With SevenNet-0 (machine-learned potential), we obtain for a vanadium substitutional on W in Cr₂Hf₂WC₅ [R3̄m] (1 out of 4) a substitution energy of -1.18 eV.
Calculations on the (101̄0) face of ScCoGe [P6̄2m] (11.0 Å slab) with HSE yield a density of states within about 0.2 eV of the Fermi level of 0.450 states/eV per atom.
With DFT-LDA, we obtain for L12 TiPt3 [Pm-3m] a density of states within about 0.4 eV of the Fermi level of 0.759 states/eV per atom.
With mBEEF, we obtain for Cu substituting for Co in Co2Al3 [I4/mmm] (1 in 10) (remark: doubtful: it includes the strain energy of another functional's geometry) a substitution energy of 1.10 eV.
Calculations on ordered Fe₃Si₀.₅Ge₀.₅ [P4/mmm] with TM (remark: doubtful: it includes the strain energy of another functional's geometry) yield an energy of mixing from Fe3Ge and Fe3Si in the Fm-3m structure of 2.865 meV/atom.
With optB88-vdW, we obtain for Br substituting for O (site 3 of 3) in Ba2WO3F4 [Cc] (1 in 12) (remark: doubtful: it includes the strain energy of another functional's geometry) a substitution energy of 5.30 eV.
With HSE, we obtain for a (111) film of La₆In₂N (ca. 12 Å thick, in the ordered crystal's own setting, outermost In sites occupied by Tl) a calculated band gap of 0.00 eV.
With Stillinger-Weber (force field), we obtain for ordered HgSe₀.₂Te₀.₈ [Cm] (remark: without LO-TO splitting) a highest zone-center phonon frequency of 202 cm-1.